Calculated properties

At the harmonic transition-state theory on rev-vdW-DF2 level, MoOCl₃* → MoOCl₂* + Cl* on Mo(110) precovered with 10.7 H/nm² (1.12 nm² cell) (remark: this method missed its lab check on clean surfaces' barriers; the barrier may be too low, as DFT didn't follow the whole path; may be too fast, as any rise to the separated fragments isn't counted) shows a log10(reaction probability per collision from the gas) at 300 °C, site blocking by the layer ignored of 0.0. At the r²SCAN level, a Ga dangling bond back-bonded to three N atoms near the Al₂SiO₅/GaN(0001) interface (0.9 Å into the GaN from interface 1, the Ga face, (0001), of GaN against Al2SiO5, total charge 0, reaction: among the atoms of Ga• + H2, a step that breaks H-H and forms Ga-H) (remark: one path at one site in one model; a more direct path may be much lower; not checked against measurements) shows an apparent activation energy relative to the separated neutral dangling bond and gas-phase H₂ of 1.64 eV. According to HSE06, a complex of nitrogen at the oxygen position and an oxygen vacancy defect in cubic scandium oxide in #206 (in its lowest form at each charge) (remark: not checked against measurements) has a shift of the defect formation energy on -1.5% hydrostatic volume change, q = +1, Fermi level pinned at the valence band maximum of 61 meV, a shift of the defect formation energy on +1.5% hydrostatic volume change, q = +1, Fermi level pinned at the valence band maximum of -67 meV, a change in defect formation energy at -2% biaxial strain in the (001) plane, most favorable orientation, charge state +1, Fermi level at the VBM of 49 meV, a change in defect formation energy at +2% biaxial strain in the (001) plane, most favorable orientation, charge state +1, Fermi level at the VBM of -67 meV, a change in defect formation energy at -1% strain under uniaxial stress along [110] for charge state +1, most favorable orientation, Fermi level at the VBM of -22 meV and a change in defect formation energy at +1% strain under uniaxial stress along [110] for charge state +1, most favorable orientation, Fermi level at the VBM of -30 meV. According to r2SCAN+rVV10, the etch step (*Ge)(*Si)SiF2 + H(g) → (*Ge)SiHF2 + *Si• (H• breaking the Si-Si back bond; once the site has reacted with 1 F2) on F-terminated Si₀.₅Ge₀.₅(100)-(2×1) with one F per dimer atom (at a site with one Si that starts bonded to F at 1.59, F at 1.59, Si at 2.34 and Ge at 2.38 Å, whose 2.34 Å bond breaks, 1.22 nm² cell) (remark: its k-points omit Γ, so the gap may be too wide; one random arrangement of the alloy) has a highest occupied level of the slab relative to the vacuum level before reaction of -7.05 eV and a lowest unoccupied level of the slab relative to the vacuum level before reaction of -5.57 eV.